Computed values

Q: What does r²SCAN+rVV10 shifted to the HSE06 gap give for C13H11NOS (P21)?
A: The lowest photon energy with direct absorption coefficient α_dir ≥ 1 μm⁻¹ is 4.48 eV, the theoretical energy difference ΔE (absorption onset minus band gap) is 0.05 eV, the lowest photon energy with direct absorption coefficient α_dir ≥ 10 μm⁻¹ is 4.71 eV, the direct-transition absorption coefficient α(589 nm) is 0.00 per μm and the ideal solar cell efficiency η (thickness L = 0.5 μm, direct absorption) is 0.0 %.

Q: What does r²SCAN+rVV10 give for Y8Sb3AsTe4 (R-3m)?
A: The total DOS at the Fermi energy calculated with SOC is 0.41 per eV per atom.

Task: estimate the r²SCAN result for ZnPt2Pd8 (C2/m).
Answer: total magnetic moment per atom 0.11 Bohr magnetons per atom

Q: What does r²SCAN+rVV10 shifted to the HSE06 gap give for C16H19ClFN (P-1)?
A: The lowest photon energy with direct absorption coefficient α_dir ≥ 1 μm⁻¹ is 5.13 eV, the theoretical energy difference ΔE (absorption onset minus band gap) is 0.03 eV, the lowest photon energy with direct absorption coefficient α_dir ≥ 10 μm⁻¹ is 5.41 eV, the direct-transition absorption coefficient α(589 nm) is 0.00 per μm and the ideal solar cell efficiency η (thickness L = 0.5 μm, direct absorption) is 0.0 %.